| Compound | Symmetry | Case | Functional | Remark | Total spin magnetic moment of the cell [Bohr magnetons] |
|---|---|---|---|---|---|
| tantalum tungsten vanadium sulfide Ta2WVS8 | P-6m2 | Bi_Ta defect, 1/6 substitution | DFT-PBEsol | doubtful | 2.386 |